DFT results

| Crystal | Symmetry | Case | Functional | Em (3D) [eV] |
|---|---|---|---|---|
| Cs₂Ru(NO)Cl₅·2H₂O | P2₁/c, no. 14 | Cs vacancy (V_Cs) diffusion, ion charge: 1, path: the easiest that leads in all three directions | r²SCAN on a learned potential's paths | 0.93 |
| Sr5Sn2As6 | Pbam | Sr migration by the vacancy mechanism, charge: 2, path: the easiest that leads in all three directions | r²SCAN+rVV10 on a learned potential's paths | 1.45 |
| NaLiCdBr4 | Imma | Li migration by the interstitial mechanism, charge: 1, path: the easiest that leads in all three directions | r²SCAN+rVV10 on a learned potential's paths | 0.52 |
| ZrTi₆Bi₆ | P6/mmm, no. 191 | migration of the Bi interstitial, path: the easiest that leads in all three directions | r²SCAN on a learned potential's paths | 1.58 |
| LaMg₂Ni₉ | R3̄m, no. 166 | migration of the Ni interstitial, path: the easiest that leads in all three directions | r²SCAN on a learned potential's paths | 1.32 |
| ordered Mg₀.₈Zn₀.₂Cu | P4/mmm, no. 123 | migration of the Cu interstitial, path: the easiest that leads in all three directions | r²SCAN on a learned potential's paths | 0.72 |
| SrLu2O4 | Cmcm | O migration by the vacancy mechanism, charge: -2, path: the easiest that leads in all three directions | r²SCAN on a learned potential's paths | 1.61 |
| Pb3Ga3Ge2SbO14 | P321 | Pb migration by the vacancy mechanism, charge: 2, path: the easiest that leads in all three directions | r²SCAN on a learned potential's paths | 2.56 |
| LiSc3Br8 | R-3m | Li migration by the interstitial mechanism, path: the easiest that leads in all three directions | r²SCAN+rVV10 on a learned potential's paths | 0.59 |
| ordered ZnGe₀.₅Si₀.₅N₂ | I4̄, no. 82 | migration of the Zn interstitial, ion charge: 2, path: the easiest that leads in all three directions | r²SCAN on a learned potential's paths | 0.99 |
| ordered LiTa₀.₅Nb₀.₅O₃ | R3, no. 146 | migration of the Li interstitial, ion charge: 1, path: the easiest that leads in all three directions | r²SCAN on a learned potential's paths | 0.81 |
| 3R-niobium(IV) sulfide | - | S vacancy (V_S) diffusion, ion charge: -2, path: the easiest that leads in all three directions | r²SCAN+rVV10 on a learned potential's paths | 2.74 |
| double perovskite Sr₂CdTeO₆ | - | Sr vacancy (V_Sr) diffusion, ion charge: 2, path: the easiest that leads in all three directions | r²SCAN on a learned potential's paths | 2.67 |
| CuAu-ordered copper aluminum selenide | - | migration of the Cu interstitial, ion charge: 1, path: the easiest that leads in all three directions | r²SCAN+rVV10 on a learned potential's paths | 0.51 |
| Chevrel-phase Mo₃Se₄ | - | Se vacancy (V_Se) diffusion, path: the easiest that leads in all three directions | r²SCAN on a learned potential's paths | 1.47 |